| crystal | symmetry | system | functional | remark | change in the relaxed work of separation per Se atom (its segregation energy from the crystal to the new surface, negative if it embrittles) [eV] | relative change in the relaxed work of separation (from the pure crystal's) [%] |
|---|---|---|---|---|---|---|
| Cu | Fm-3m, cubic | cleavage through a sheet of Se on Cu sites in the (111) plane, 1 Se per 4 primitive in-plane unit cells (planar density 4.52 × 10¹⁴ cm⁻²), electrically neutral cell, fracture plane between layers initially 2.06 Å apart | PBEsol on rescaled r²SCAN geometries | the same calculation in r2SCAN missed its lab check | -1.68 | -37.1 |